Simulation summary

Formula; Case; Method; Remark; Result
Ge–Ge bond-breaking reaction of NH₄⁺/HF₂⁻ with Ge(GeH₃)₃-GeH₃, a cluster model for germanium, in water; 3 further explicit waters, etchant at 1 mol/L, its parts already together, direct path with no adduct; ωB97M-V/SMD//B3LYP-D4; this method missed its lab check; "free energy of the pre-reaction complex with respect to the isolated reactants at 25 °C 25.6 kJ/mol; Gibbs energy of the transition state relative to the separated reactants (Ge-F forming, Ge-Ge breaking and H transfer, 25 °C) 167.1 kJ/mol; relative Gibbs energy of the post-reaction complex (25 °C, separated reactants as zero) 55.3 kJ/mol"
NH₃-promoted hydrolytic scission of the Si–O bond of Si(OH)₂-O in the cyclic cluster Si(OH)₂O(SiH₂O) modelling strained SiO₂, in water; 3 further explicit waters, etchant at 1 mol/L, associative path; PBE0-D3(BJ)/SMD//B3LYP-D4; this method missed its lab check; "free energy of the pre-reaction complex with respect to the isolated reactants at 25 °C -2.0 kJ/mol; ΔG‡(TS1) vs. separated reactants (Si–O formation + H transfer, 25 °C) 22.6 kJ/mol; free energy of the adduct intermediate relative to the isolated reactants at 25 °C -27.6 kJ/mol; Gibbs free energy change ΔG on going from the separated reactants to the second TS (Si–O scission) at 25 °C -20.1 kJ/mol; relative Gibbs energy of the post-reaction complex (25 °C, separated reactants as zero) -87.2 kJ/mol"
aqueous cleavage of the Si-C bond of Si(OH)2F-CH2SiH3 (a cluster model of SiC or SiCO) by OH⁻ with N(CH3)4⁺; 3 further explicit waters, etchant at 1 mol/L, its parts already together, associative path; LC-ωPBE-D3(BJ)/SMD//B3LYP-D4; this method missed its lab check; "free energy of the pre-reaction complex with respect to the isolated reactants at 25 °C -25.5 kJ/mol; Gibbs energy of activation Δ‡G for TS1 measured from the isolated reactants (formation of the Si-O bond, 25 °C) 34.1 kJ/mol; free energy of the adduct intermediate relative to the isolated reactants at 25 °C 0.4 kJ/mol; relative free energy of TS2 at 25 °C (Si-C cleavage and H transfer, separated reactants taken as zero) 102.8 kJ/mol; relative Gibbs energy of the post-reaction complex (25 °C, separated reactants as zero) -92.2 kJ/mol"
acid hydrolysis of the Ge–O bond in Ge(OH)₃-OSiH₃ (a cluster model of SiGe oxide) with aqueous H₃O⁺; 1 further explicit water, etchant at 1 mol/L, associative path; PBE0-D3(BJ)/SMD//B3LYP-D4; "this method missed its lab check; with so few waters the separated reactants lie too high, so the etchant seems too reactive"; "free energy of the pre-reaction complex with respect to the isolated reactants at 25 °C 18.2 kJ/mol; Gibbs free energy of the first intermediate (adduct) relative to the separated reactants at 25 °C 62.6 kJ/mol; G(INT2, adduct) − G(separated reactants) at 25 °C 47.3 kJ/mol; TS3 free energy vs. free reactants (H transfer with Ge-O bond rupture, 25 °C) 52.4 kJ/mol; relative Gibbs energy of the post-reaction complex (25 °C, separated reactants as zero) 34.7 kJ/mol"
the aqueous cleavage of the Si-O bond of Si(CH3)(OH)2-OSi(OH)3 (a cluster model of a low-k organosilicate) by H2F3⁻; 3 further explicit waters, etchant at 1 mol/L, associative path; ωB97M-V/SMD//B3LYP-D4; this method missed its lab check; "free energy of the pre-reaction complex with respect to the isolated reactants at 25 °C -0.3 kJ/mol; Gibbs free energy of the first transition state (Si-F bond formation and 2 H transfers) relative to the separated reactants at 25 °C 61.1 kJ/mol; Gibbs free energy of the first intermediate (adduct) relative to the separated reactants at 25 °C 50.4 kJ/mol; G(INT2, adduct) − G(separated reactants) at 25 °C 43.9 kJ/mol; ΔG‡ for Si-O bond cleavage via TS3 measured from the separated reactants at 25 °C 47.4 kJ/mol; relative Gibbs energy of the post-reaction complex (25 °C, separated reactants as zero) -8.4 kJ/mol"
aqueous Si(OH)₃-OSiH₃ + H₃PO₄ reaction (Si–O cleavage, SiO₂ cluster model); 6 further explicit waters, etchant at 1 mol/L, associative path; LC-ωPBE-D3(BJ)/SMD//B3LYP-D4; this method missed its lab check; "free energy of the pre-reaction complex with respect to the isolated reactants at 25 °C 20.9 kJ/mol; Gibbs energy of activation Δ‡G for TS1 measured from the isolated reactants (formation of the Si-O bond, 25 °C) 61.5 kJ/mol; Gibbs free energy of the first intermediate (adduct) relative to the separated reactants at 25 °C 53.3 kJ/mol; ΔG‡ for Si-O bond cleavage via TS3 measured from the separated reactants at 25 °C 70.9 kJ/mol; relative Gibbs energy of the post-reaction complex (25 °C, separated reactants as zero) 35.0 kJ/mol"
NH₃-facilitated reaction of water with SiH(OH)₂-SiH₃ (a silicon cluster model) that breaks the Si–Si bond in aqueous solution; 3 further explicit waters, etchant at 1 mol/L, associative path; r2SCAN-D4/SMD//B3LYP-D4; this method missed its lab check; "free energy of the pre-reaction complex with respect to the isolated reactants at 25 °C 0.1 kJ/mol; Gibbs free energy of the first intermediate (adduct) relative to the separated reactants at 25 °C 42.8 kJ/mol; G(INT2, adduct) − G(separated reactants) at 25 °C 32.4 kJ/mol; Gibbs energy of the third transition state relative to the separated reactants, Si-Si breaks, 25 °C 44.6 kJ/mol; Gibbs energy at 25 °C of the third reaction intermediate (bond broken, new group bonded to the center) minus that of the separated reactants 7.8 kJ/mol; fourth transition-state free energy with respect to infinitely separated reactants (hydrogen transfer, 25 °C) 3.7 kJ/mol"
the aqueous cleavage of the Si-O bond of Si(OSiH3)(OH)2-OH (a cluster model of SiO2) by HO2⁻ (keeping its O-O bond); 3 further explicit waters, etchant at 1 mol/L, associative path; DLPNO-CCSD(T)/CBS//B3LYP-D4 plus ωB97M-V/SMD solvation; this method missed its lab check; "free energy of the pre-reaction complex with respect to the isolated reactants at 25 °C -14.7 kJ/mol; Gibbs energy of activation Δ‡G for TS1 measured from the isolated reactants (formation of the Si-O bond, 25 °C) 21.3 kJ/mol; free energy of the adduct intermediate relative to the isolated reactants at 25 °C 5.4 kJ/mol; ΔG_TS2 (Si-O breaking + H transfer, T = 25 °C, relative to the free reactants) 61.7 kJ/mol; relative Gibbs energy of the post-reaction complex (25 °C, separated reactants as zero) 3.6 kJ/mol"
the aqueous cleavage of the Ge-Si bond of GeH2(SiH3)-SiH3 (a cluster model of SiGe) by HF; 2 further explicit waters, etchant at 1 mol/L, direct path with no adduct; r2SCAN-D4/SMD//B3LYP-D4; this method missed its lab check; "free energy of the pre-reaction complex with respect to the isolated reactants at 25 °C 31.1 kJ/mol; free energy of activation for Ge–F bond formation with Ge–Si bond cleavage and 3 hydrogen transfers at 25 °C, measured from the isolated reactants 181.9 kJ/mol; relative Gibbs energy of the post-reaction complex (25 °C, separated reactants as zero) 26.8 kJ/mol"
aqueous etch step in which the Si-O bond of the Al-silicate cluster Si(OH)₃-OAl(OH)₂(H₂O) is acid-hydrolyzed with H₃O⁺; 3 further explicit waters, etchant at 1 mol/L, associative path; PBE0-D3(BJ)/SMD//B3LYP-D4; "this method missed its lab check; includes the metal's uptake of water; the metal may hold too few waters; forms with a further bridge, which can be much lower, were left out"; "free energy of the pre-reaction complex with respect to the isolated reactants at 25 °C -18.3 kJ/mol; Gibbs free energy of the first intermediate (adduct) relative to the separated reactants at 25 °C 40.0 kJ/mol; Gibbs energy ΔG of transition state 2 (transfer of hydrogen) relative to the infinitely separated reactants at 25 °C 52.3 kJ/mol; G(INT2, adduct) − G(separated reactants) at 25 °C 28.6 kJ/mol; ΔG‡ for Si-O bond cleavage via TS3 measured from the separated reactants at 25 °C 49.8 kJ/mol"
the aqueous cleavage of the Si-N bond of Si(CH3)(OH)2-NHSiH3 (a cluster model of SiCN) by water (helped by NH3); 3 further explicit waters, etchant at 1 mol/L, associative path; PBE0-D3(BJ)/SMD//B3LYP-D4; this method missed its lab check; "free energy of the pre-reaction complex with respect to the isolated reactants at 25 °C 19.9 kJ/mol; ΔG‡(TS1) vs. separated reactants (Si–O formation + H transfer, 25 °C) 64.4 kJ/mol; Gibbs free energy of the first intermediate (adduct) relative to the separated reactants at 25 °C 64.4 kJ/mol; Gibbs energy ΔG of transition state 2 (transfer of hydrogen) relative to the infinitely separated reactants at 25 °C 74.8 kJ/mol; G(INT2, adduct) − G(separated reactants) at 25 °C 44.7 kJ/mol; relative Gibbs energy of the post-reaction complex (25 °C, separated reactants as zero) -19.3 kJ/mol"
the aqueous oxidation of the Si-Ge bond of SiH(GeH3)2-GeH3 (a cluster model of SiGe) by peracetic acid with HF; 3 further explicit waters, etchant at 1 mol/L, its parts already together, one-step oxidation; LC-ωPBE-D3(BJ)/SMD//B3LYP-D4; this method missed its lab check; "free energy of the pre-reaction complex with respect to the isolated reactants at 25 °C 13.1 kJ/mol; transition-state Gibbs free energy relative to separated reactants, Si-O and Ge-O formation, Si-Ge and O-O cleavage and 2 H transfers at 25 °C 142.5 kJ/mol; relative Gibbs energy of the post-reaction complex (25 °C, separated reactants as zero) -395.4 kJ/mol"
aqueous cleavage of the Si-Ge bond of SiH2-Ge on an edge of a ten-atom cage cut from silicon and capped with H, as on a (100) face, with Si elsewhere (a cluster model of SiGe) by OH⁻; 3 further explicit waters, etchant at 1 mol/L, direct path with no adduct; r2SCAN-D4/SMD//B3LYP-D4; this method missed its lab check; "free energy of the pre-reaction complex with respect to the isolated reactants at 25 °C 31.1 kJ/mol; G(TS1) − G(separated reactants) at 25 °C (forming Si–O and breaking Si–Ge with H transfer) 47.9 kJ/mol; Gibbs free energy of the intermediate (bond cleaved, new group on the central atom) relative to the separated reactants at 25 °C 0.1 kJ/mol; Gibbs energy ΔG of transition state 2 (transfer of hydrogen) relative to the infinitely separated reactants at 25 °C 9.8 kJ/mol; relative Gibbs energy of the post-reaction complex (25 °C, separated reactants as zero) -32.8 kJ/mol"
aqueous oxidation of the Si-H bond of Si(OH)-H on an edge of a ten-atom cage cut from silicon and capped with H, as on a (100) face (a cluster model of silicon) by H2O2 with F⁻; 3 further explicit waters, etchant at 1 mol/L, its parts already together, multistep oxidation; ωB97M-V/C-PCM//B3LYP-D4; this method missed its lab check; "free energy of the pre-reaction complex with respect to the isolated reactants at 25 °C 13.2 kJ/mol; ΔG‡(TS1) vs. separated reactants (Si–O formation + H transfer, 25 °C) 47.3 kJ/mol; free energy of the adduct intermediate relative to the isolated reactants at 25 °C 38.9 kJ/mol; Gibbs free energy of TS2 (H–O formation, Si–H and O–O cleavage, H transfer) relative to the separated reactants at 25 °C 86.6 kJ/mol; relative Gibbs energy of the post-reaction complex (25 °C, separated reactants as zero) -427.4 kJ/mol"
Si(OSiH₃)₃-OSiH₃ + NH₄⁺/F⁻ (aqueous Si–O cleavage, SiO₂ cluster model); 3 further explicit waters, etchant at 1 mol/L, its parts already together, associative path; PBE0-D3(BJ)/SMD//B3LYP-D4; this method missed its lab check; "free energy of the pre-reaction complex with respect to the isolated reactants at 25 °C 35.3 kJ/mol; Gibbs energy of activation Δ‡G for TS1 measured from the isolated reactants (formation of the Si-F bond, 25 °C) 54.0 kJ/mol; free energy of the adduct intermediate relative to the isolated reactants at 25 °C 36.8 kJ/mol; Gibbs free energy change ΔG on going from the separated reactants to the second TS (Si–O scission) at 25 °C 82.6 kJ/mol; relative Gibbs energy of the post-reaction complex (25 °C, separated reactants as zero) 47.9 kJ/mol"